* dissociation of adsorbed MoOCl4 into MoCl4* and O* on Si-terminated t-MoSi2(112) (tetragonal): harmonic transition-state theory on RPBE//rev-vdW-DF2 (remark: the surface itself rearranges; an earlier saddle may be higher; it probably has a faster way to split; only an estimate, as no saddle converged; further bonds break past the saddle) base-10 logarithm of the forward reaction rate constant in s⁻¹ at 200 °C 5.6, base-10 logarithm of the forward reaction rate constant in s⁻¹ at 300 °C 6.7, base-10 logarithm of the forward reaction rate constant in s⁻¹ at 400 °C 7.6, log10 of the site-normalized backward rate constant in s⁻¹ at unit coverages, 300 °C 6.0, log10 of the reactive uptake coefficient per gas-surface collision at T = 300 °C 0.0
* the reaction SiI3CH3* → CH3* + SiI3* on Cu(111): harmonic transition-state theory on RPBE//rev-vdW-DF2 (remark: the path may rise further; only an estimate, as no saddle converged; further bonds break past the saddle; the reactant is unbound in this method, so this means little) base-10 logarithm of the forward reaction rate constant in s⁻¹ at 200 °C 11.7, base-10 logarithm of the forward reaction rate constant in s⁻¹ at 300 °C 12.1, base-10 logarithm of the forward reaction rate constant in s⁻¹ at 400 °C 12.2
* the reaction Si(CH3)(OC(CH3)(CHC(CH3)(O)))* → SiOC(CH3)(CHC(CH3)(O))* + CH3* on Ru(0001): harmonic transition-state theory on rev-vdW-DF2 (remark: this method missed its lab check on barriers) base-10 logarithm of the forward reaction rate constant in s⁻¹ at 200 °C -1.9, base-10 logarithm of the forward reaction rate constant in s⁻¹ at 300 °C 0.7, base-10 logarithm of the forward reaction rate constant in s⁻¹ at 400 °C 2.5, log10 of the site-normalized backward rate constant in s⁻¹ at unit coverages, 300 °C 3.4
* reaction Cu(cyclo[CCH2CH2CHCHCH2CH2CH])* → Cu* + cyclo[CCH2CH2CHCHCH2CH2CH]* on Al-terminated θ-CuAl2(001): harmonic transition-state theory on optB88-vdW//rev-vdW-DF2 (remark: the same calculation in rev-vdW-DF2 missed its lab check on barriers; the surface itself rearranges; the saddle has no imaginary mode on a rigid slab) base-10 logarithm of the forward reaction rate constant in s⁻¹ at 200 °C 10.1, base-10 logarithm of the forward reaction rate constant in s⁻¹ at 300 °C 10.6, base-10 logarithm of the forward reaction rate constant in s⁻¹ at 400 °C 11.0, log10 of the site-normalized backward rate constant in s⁻¹ at unit coverages, 300 °C 9.3
* the reaction AlH(CH3)Br* → AlHBr* + CH3* on Al/Sc-terminated Al3Sc(111): harmonic transition-state theory on rev-vdW-DF2 (remark: this method missed its lab check on barriers) base-10 logarithm of the forward reaction rate constant in s⁻¹ at 200 °C 3.9, base-10 logarithm of the forward reaction rate constant in s⁻¹ at 300 °C 5.3, base-10 logarithm of the forward reaction rate constant in s⁻¹ at 400 °C 6.4, log10 of the site-normalized backward rate constant in s⁻¹ at unit coverages, 300 °C 7.3, log10 of the reactive uptake coefficient per gas-surface collision at T = 300 °C 0.0
* the reaction Si3H8* + I* → SiH3SiH2SiH2* + HI* on Si-terminated TaSi2(10-12): harmonic transition-state theory on optB88-vdW//rev-vdW-DF2 (remark: the same calculation in rev-vdW-DF2 missed its lab check on barriers; the surface itself rearranges; only an estimate, as no saddle converged) common logarithm of the rate constant of the forward reaction in s⁻¹ per site, at 200 °C and unit coverages 0.2, common logarithm of the rate constant of the forward reaction in s⁻¹ per site, at 300 °C and unit coverages 2.2, common logarithm of the rate constant of the forward reaction in s⁻¹ per site, at 400 °C and unit coverages 3.7
* dissociation of adsorbed HF into adsorbed F and H on Mo(321): harmonic transition-state theory on optB88-vdW//rev-vdW-DF2 (remark: the same calculation in rev-vdW-DF2 missed its lab check on barriers) base-10 logarithm of the forward reaction rate constant in s⁻¹ at 200 °C 12.8, base-10 logarithm of the forward reaction rate constant in s⁻¹ at 300 °C 12.8, base-10 logarithm of the forward reaction rate constant in s⁻¹ at 400 °C 12.8, log10 of the site-normalized backward rate constant in s⁻¹ at unit coverages, 300 °C -6.1, log10 of the reactive uptake coefficient per gas-surface collision at T = 300 °C 0.0
* reaction Al(CH3)3* → Al(CH3)2* + CH3* on Al/Ni-terminated NiAl(110) precovered with 7.5 CH3 per nm², A = 0.94 nm²: harmonic transition-state theory on RPBE//rev-vdW-DF2 (remark: the barrier may be too high, as the path starts above the reactants' lowest state; the saddle has no imaginary mode on a rigid slab; may be too fast, as any rise to the separated fragments isn't counted; the reactant is unbound in this method, so this means little) base-10 logarithm of the forward reaction rate constant in s⁻¹ at 200 °C -13.9, base-10 logarithm of the forward reaction rate constant in s⁻¹ at 300 °C -9.8, base-10 logarithm of the forward reaction rate constant in s⁻¹ at 400 °C -6.9
* reaction TiCpCl2* → TiCpCl* + Cl* on Si-terminated C54-TiSi2(111): harmonic transition-state theory on RPBE//rev-vdW-DF2 base-10 logarithm of the forward reaction rate constant in s⁻¹ at 200 °C 8.4, base-10 logarithm of the forward reaction rate constant in s⁻¹ at 300 °C 9.1, base-10 logarithm of the forward reaction rate constant in s⁻¹ at 400 °C 9.5, log10 of the site-normalized backward rate constant in s⁻¹ at unit coverages, 300 °C 9.2
* dissociation of cyclo[CH2CH2CH2CHCH]* into cyclo[CH2CH2CHCHCH]* and H* on the Ru/Si-terminated (110) slab of CsCl-type RuSi: harmonic transition-state theory on r2SCAN+rVV10//rev-vdW-DF2 (remark: the same calculation in rev-vdW-DF2 missed its lab check on barriers) base-10 logarithm of the forward reaction rate constant in s⁻¹ at 200 °C 3.3, base-10 logarithm of the forward reaction rate constant in s⁻¹ at 300 °C 5.0, base-10 logarithm of the forward reaction rate constant in s⁻¹ at 400 °C 6.2, log10 of the site-normalized backward rate constant in s⁻¹ at unit coverages, 300 °C 7.8, log10 of the reactive uptake coefficient per gas-surface collision at T = 300 °C -2.9
* reaction Ni(tmeda)* → Ni* + tmeda* on Ni-terminated δ-Ni2Si(100) (axes b < a < c), tmeda: tetramethylethylenediamine: harmonic transition-state theory on rev-vdW-DF2 (remark: this method missed its lab check on barriers) base-10 logarithm of the forward reaction rate constant in s⁻¹ at 200 °C 4.4, base-10 logarithm of the forward reaction rate constant in s⁻¹ at 300 °C 6.0, base-10 logarithm of the forward reaction rate constant in s⁻¹ at 400 °C 7.1, log10 of the site-normalized backward rate constant in s⁻¹ at unit coverages, 300 °C 6.8
* Ir(111) surface reaction step IrCl(CO)3(s) + AlH3(s) → Ir(CO)3(s) + AlH3Cl(s), with (s) denoting an adsorbed surface species: harmonic transition-state theory on rev-vdW-DF2 (remark: this method missed its lab check on barriers; a bond is so stretched that an adsorbate may be little more than its pieces; the barrier may be far too high, as the path may not begin at the reactant's lowest pose; no saddle, as the path falls straight to the products) common logarithm of the rate constant of the forward reaction in s⁻¹ per site, at 200 °C and unit coverages 5.9, common logarithm of the rate constant of the forward reaction in s⁻¹ per site, at 300 °C and unit coverages 7.1, common logarithm of the rate constant of the forward reaction in s⁻¹ per site, at 400 °C and unit coverages 7.9, log10 of the site-normalized backward rate constant in s⁻¹ at unit coverages, 300 °C -4.0
* reaction Ta(N(CH3)2)2(NH3)* → Ta(HN(CH3)2)(N(CH3)2)(NH2)* on N-terminated ε-TaN(10-11): harmonic transition-state theory on r2SCAN+rVV10//rev-vdW-DF2 (remark: the same calculation in rev-vdW-DF2 missed its lab check on barriers) base-10 logarithm of the forward reaction rate constant in s⁻¹ at 200 °C 0.9, base-10 logarithm of the forward reaction rate constant in s⁻¹ at 300 °C 3.1, base-10 logarithm of the forward reaction rate constant in s⁻¹ at 400 °C 4.7, base-10 logarithm of the reverse reaction rate constant in s⁻¹ at 300 °C 3.2
* Al(N(CH3)2)3Cl(ad) → Al(N(CH3)2)3(ad) + Cl(ad) on Al3Ta(110) (Al-terminated): harmonic transition-state theory on rev-vdW-DF2 (remark: this method missed its lab check on barriers) base-10 logarithm of the forward reaction rate constant in s⁻¹ at 200 °C 6.3, base-10 logarithm of the forward reaction rate constant in s⁻¹ at 300 °C 7.6, base-10 logarithm of the forward reaction rate constant in s⁻¹ at 400 °C 8.5, log10 of the site-normalized backward rate constant in s⁻¹ at unit coverages, 300 °C 3.6
* loss of one B atom from adsorbed BBB to the surface, forming B2* and B*, on Al-terminated Al3Ti(110): harmonic transition-state theory on r2SCAN+rVV10//rev-vdW-DF2 (remark: the same calculation in rev-vdW-DF2 missed its lab check on barriers; the surface itself rearranges; the saddle has no imaginary mode on a rigid slab) base-10 logarithm of the forward reaction rate constant in s⁻¹ at 200 °C -1.4, base-10 logarithm of the forward reaction rate constant in s⁻¹ at 300 °C 1.2, base-10 logarithm of the forward reaction rate constant in s⁻¹ at 400 °C 2.9, log10 of the site-normalized backward rate constant in s⁻¹ at unit coverages, 300 °C 7.6
* reaction Mo((CH3)3CN)2N* → Mo((CH3)3CN)N* + (CH3)3CN* on Mo/N-terminated β-Mo2N(001): harmonic transition-state theory on RPBE//rev-vdW-DF2 (remark: the program warned about an electronic state; the saddle has no imaginary mode on a rigid slab) base-10 logarithm of the forward reaction rate constant in s⁻¹ at 200 °C 0.1, base-10 logarithm of the forward reaction rate constant in s⁻¹ at 300 °C 2.3, base-10 logarithm of the forward reaction rate constant in s⁻¹ at 400 °C 3.8, log10 of the site-normalized backward rate constant in s⁻¹ at unit coverages, 300 °C 3.8
* reaction Zn(Me-amd)* → Zn* + Me-amd* on Rh(111), Me-amd: N,N'-dimethylacetamidinate: harmonic transition-state theory on optB88-vdW//rev-vdW-DF2 (remark: the same calculation in rev-vdW-DF2 missed its lab check on barriers) base-10 logarithm of the forward reaction rate constant in s⁻¹ at 200 °C 12.6, base-10 logarithm of the forward reaction rate constant in s⁻¹ at 300 °C 12.6, base-10 logarithm of the forward reaction rate constant in s⁻¹ at 400 °C 12.6, log10 of the site-normalized backward rate constant in s⁻¹ at unit coverages, 300 °C 9.6
* reaction NbCp(CO)4* → Nb(CO)4* + (Cp)* on Si-terminated NbSi2(10-12): harmonic transition-state theory on optB88-vdW//rev-vdW-DF2 (remark: the same calculation in rev-vdW-DF2 missed its lab check on barriers; the barrier may be far too high, as the path may not begin at the reactant's lowest pose) base-10 logarithm of the forward reaction rate constant in s⁻¹ at 200 °C 2.3, base-10 logarithm of the forward reaction rate constant in s⁻¹ at 300 °C 4.2, base-10 logarithm of the forward reaction rate constant in s⁻¹ at 400 °C 5.5, log10 of the reactive uptake coefficient per gas-surface collision at T = 300 °C -2.5
* dissociation of SiBr2N(CH3)2* into SiBrN(CH3)2* and Br* on the Si-terminated TiSi(210) surface (lattice parameters b < c < a): harmonic transition-state theory on RPBE//rev-vdW-DF2 base-10 logarithm of the forward reaction rate constant in s⁻¹ at 200 °C 12.4, base-10 logarithm of the forward reaction rate constant in s⁻¹ at 300 °C 12.4, base-10 logarithm of the forward reaction rate constant in s⁻¹ at 400 °C 12.4, log10 of the site-normalized backward rate constant in s⁻¹ at unit coverages, 300 °C 12.3
* reaction CH3CHCHC* → CH2CHCHC* + H* on Si-terminated ZrSi2(021) (axes c < a < b): harmonic transition-state theory on rev-vdW-DF2 (remark: this method missed its lab check on barriers) base-10 logarithm of the forward reaction rate constant in s⁻¹ at 200 °C -0.1, base-10 logarithm of the forward reaction rate constant in s⁻¹ at 300 °C 2.2, base-10 logarithm of the forward reaction rate constant in s⁻¹ at 400 °C 3.9, log10 of the site-normalized backward rate constant in s⁻¹ at unit coverages, 300 °C -0.3
* surface reaction CH3CO_ads → CH3C_ads + O_ads on single-crystal W(110): harmonic transition-state theory on r2SCAN+rVV10//rev-vdW-DF2 (remark: the same calculation in rev-vdW-DF2 missed its lab check on barriers) base-10 logarithm of the forward reaction rate constant in s⁻¹ at 200 °C 11.7, base-10 logarithm of the forward reaction rate constant in s⁻¹ at 300 °C 12.0, base-10 logarithm of the forward reaction rate constant in s⁻¹ at 400 °C 12.2, log10 of the site-normalized backward rate constant in s⁻¹ at unit coverages, 300 °C -6.5
* the reaction Al(CH3)2F* → Al(CH3)2* + F* on Al/Co-terminated CoAl(110): harmonic transition-state theory on r2SCAN+rVV10//rev-vdW-DF2 (remark: the same calculation in rev-vdW-DF2 missed its lab check on barriers; the slab's lower magnetic state isn't used) base-10 logarithm of the forward reaction rate constant in s⁻¹ at 200 °C 9.4, base-10 logarithm of the forward reaction rate constant in s⁻¹ at 300 °C 10.1, base-10 logarithm of the forward reaction rate constant in s⁻¹ at 400 °C 10.6, log10 of the site-normalized backward rate constant in s⁻¹ at unit coverages, 300 °C 11.9, log10 of the reactive uptake coefficient per gas-surface collision at T = 300 °C 0.0
* the reaction CH3CHCHC* → CH2CHCHC* + H* on Al/Rh-terminated RhAl(110): harmonic transition-state theory on rev-vdW-DF2 (remark: this method missed its lab check on barriers; the barrier may be far too high, as the path may not begin at the reactant's lowest pose) base-10 logarithm of the forward reaction rate constant in s⁻¹ at 200 °C 5.8, base-10 logarithm of the forward reaction rate constant in s⁻¹ at 300 °C 7.0, base-10 logarithm of the forward reaction rate constant in s⁻¹ at 400 °C 8.0, log10 of the site-normalized backward rate constant in s⁻¹ at unit coverages, 300 °C 6.5
* reaction Ir(Me-amd)(CO)2* → Ir(Me-amd)(CO)* + CO* on Al/Ir-terminated IrAl(110), Me-amd: N,N'-dimethylacetamidinate: harmonic transition-state theory on RPBE//rev-vdW-DF2 base-10 logarithm of the forward reaction rate constant in s⁻¹ at 200 °C 13.0, base-10 logarithm of the forward reaction rate constant in s⁻¹ at 300 °C 13.1, base-10 logarithm of the forward reaction rate constant in s⁻¹ at 400 °C 13.1, log10 of the site-normalized backward rate constant in s⁻¹ at unit coverages, 300 °C 5.3, log10 of the reactive uptake coefficient per gas-surface collision at T = 300 °C -0.5